First-principles data

[DFT-r2SCAN] RhPdGe2 (space group Pmc21): electron-phonon resistivity at 300 K = 45.0 uOhm cm
[DFT-r2SCAN] Sr2AlSi3 (space group Imm2): temperature coefficient of resistivity at 300 K = 0.37 % per K, 77 K resistivity = 5.4 uOhm cm, 300 K resistivity of a 8 nm line along the most conductive of the three axes = 37 uOhm cm, current-weighted average electron MFP ⟨ℓ⟩ at 300 K = 5.9 nm, Drude relaxation time at 300 K = 8.4 fs, carrier thermal conductivity at 300 K according to the Wiedemann–Franz law = 19 W/m-K
[DFT-r2SCAN] delafossite SmCuO2: static relative permittivity = 11.3
[DFT-r2SCAN] TbCuS2 (space group P21/c), at 300 K: a-axis phonon thermal conductivity κph = 1.9 W/m-K, b-axis lattice thermal conductivity = 2.3 W/m-K, c-axis lattice thermal conductivity = 1.9 W/m-K
[DFT-HSE06] AgC2N3 (space group Pnma): high-frequency dielectric constant = 3.43, real part of the refractive index = 1.85, birefringence Δn = 0.559, reflectivity below the band gap = 0.089, electronic polarizability αe = 8.79 Å³ per formula unit
[DFT-r2SCAN] cascandite (CaScSi3O8(OH)): band center of the strongest IR absorption = 2929 cm^-1, infrared intensity IIR of the strongest IR-active phonon = 3007 km/mol, total infrared absorption intensity = 14443 km/mol, largest ωLO among the polar modes = 2982 cm^-1
[r²SCAN and HSE06] MnCr2Se2S2 (space group F-43m): maximum thickness-shear-mode (TSM) coupling coefficient k² = 0.0 %, maximum clamped-film piezoelectric constant e31,f = 0.02 C m⁻², largest energy harvesting figure of merit e31,f²/ε = 0 GPa
[DFT-r2SCAN] matlockite-type CaHCl: one-dimensional rms displacement of Ca atoms at 0 K = 0.052 Å, one-dimensional rms displacement of H atoms at 0 K = 0.136 Å, one-dimensional rms displacement of Cl atoms at 0 K = 0.057 Å
[r²SCAN+U and HSE06] KMn(CO3)F (space group P-6c2): largest ωLO among the polar modes = 1542 cm^-1
[DFT-r2SCAN] tau7-Fe2Al3Si3: Fe phonon band center = 262 cm^-1, Al phonon band center = 284 cm^-1, Si phonon band center = 304 cm^-1
[r²SCAN+SOC] C16H8Cl2Cu2N4O2 (space group P-1) (remark: The undoped crystal's own electrons and holes change the coefficient by 10 μV/K or more up to 10¹⁹ per cm³ at 300 K, up to 10²⁰ at 600 K and up to 10²¹ at 900 K, and the second set's often at heavier doping and lower temperature too. Those values hang on the gap, and on giving electrons and holes the same relaxation time. r2SCAN usually makes a gap too narrow. HSE06 gives these bands a gap of 0.80 eV; The holes are so heavy that they may hop rather than move in bands, which the calculation assumes): undoped σ/τ along the least conducting axis at 300 K = 0.0075 ×10¹⁸ per Ω m s, undoped σ/τ along the least conducting axis at 600 K = 0.075 ×10¹⁸ per Ω m s, undoped σ/τ along the least conducting axis at 900 K = 0.14 ×10¹⁸ per Ω m s
[r²SCAN+rVV10] Ba4P2O (space group Cmce): formation energy = -1.72 eV per atom
[r²SCAN+SOC] MoTe2 (space group P-6m2), holes (remark: The undoped crystal's own electrons and holes change the coefficient by 10 μV/K or more up to 10¹⁹ per cm³ at 900 K, and the second set's often at heavier doping and lower temperature too. Those values hang on the gap, and on giving electrons and holes the same relaxation time. r2SCAN usually makes a gap too narrow. HSE06 gives these bands a gap of 1.17 eV): thermopower S with 1e+18 carriers/cm³ at 600 K = 679 uV/K, thermopower S with 1e+19 carriers/cm³ at 600 K = 484 uV/K, thermopower S with 1e+20 carriers/cm³ at 600 K = 289 uV/K, thermopower S with 1e+21 carriers/cm³ at 600 K = 121 uV/K
[r²SCAN+U] MgMn2F6 (space group P42/mnm), at 300 K: ω at 50% κph accumulation (100 nm grains) = 87 cm^-1, ω at 90% κph accumulation (100 nm grains) = 215 cm^-1
[DFT-r2SCAN] KIn3Cr2O8(OH)6 (space group R-3m): nearest-neighbour bond length d(O–H) = 0.97 Å, nearest-neighbour bond length d(Cr–O) = 1.62 Å, nearest-neighbour bond length d(In–O) = 2.13 Å, nearest-neighbour bond length d(K–O) = 2.91 Å
[r²SCAN+SOC] MoO3 (space group Pc), holes: thermopower S with 1e+18 carriers/cm³ at 300 K = 655 uV/K, thermopower S with 1e+19 carriers/cm³ at 300 K = 457 uV/K, thermopower S with 1e+20 carriers/cm³ at 300 K = 258 uV/K, thermopower S with 1e+21 carriers/cm³ at 300 K = 71 uV/K
[DFT-r2SCAN] Ba2Sn (space group Pnma), at 300 K: median mean free path (MFP) of heat-conducting phonons = 11 nm, median velocity of the phonons responsible for heat conduction = 1.3 km s⁻¹, median lifetime of the phonons responsible for heat conduction = 8.8 ps
[DFT-r2SCAN] Zr2SbP (space group P63/mmc): median phonon energy weighted by contribution to the resistivity at 77 K = 18 meV
[r²SCAN+rVV10 and r²SCAN] WMo3Se2S6 (space group P-6m2): position of the strongest Raman peak = 248 cm^-1, Raman peak area percent (strongest line) = 29, scattering efficiency per unit path length and solid angle of the strongest Raman peak = 1500 ×10⁻⁹ per cm per sr, combined scattering efficiency of all Raman-active modes = 5200 ×10⁻⁹ per cm per sr, Tr(ε∞)/3 = 11.84
[DFT-r2SCAN] Ba2InTaO6 (space group Fm-3m): static relative permittivity = 26.1 [measured: static permittivity = 37.2 (ceramic, microwave frequency)]
[r²SCAN+SOC] Sr2ScNbO6 (space group C2/m), mobile electrons: thermopower S with 1e+18 carriers/cm³ at 900 K = -764 uV/K, thermopower S with 1e+19 carriers/cm³ at 900 K = -566 uV/K, thermopower S with 1e+20 carriers/cm³ at 900 K = -369 uV/K, thermopower S with 1e+21 carriers/cm³ at 900 K = -184 uV/K
[HSE06+SOC] anti-Ruddlesden-Popper Sr4Sb2O: conductivity-to-relaxation-time ratio (undoped, a direction, 900 K) = 0.0014 ×10¹⁸ per Ω m s, σcc/τ at zero doping and T = 900 K = 0.00039 ×10¹⁸ per Ω m s
[DFT-r2SCAN] defect chalcopyrite CdGa2S4 (space group I-4) (remark: signs depend on the cell's orientation): e14 component of the piezoelectric stress tensor = 0.20 C m⁻², e15 component of the piezoelectric stress tensor = -0.08 C m⁻², e31 component of the piezoelectric stress tensor = -0.05 C m⁻², e36 component of the piezoelectric stress tensor = 0.24 C m⁻²
[r²SCAN+U] BaCrF5 (space group P212121): RMS atomic displacement (Ba, a axis, 298 K) = 0.103 Å, √⟨u_b²⟩ of Ba at 298 K = 0.097 Å, rms thermal displacement of Ba atoms parallel to c at 298 K = 0.091 Å, RMS atomic displacement (Cr, a axis, 298 K) = 0.086 Å, √⟨u_b²⟩ of Cr at 298 K = 0.084 Å, rms thermal displacement of Cr atoms parallel to c at 298 K = 0.078 Å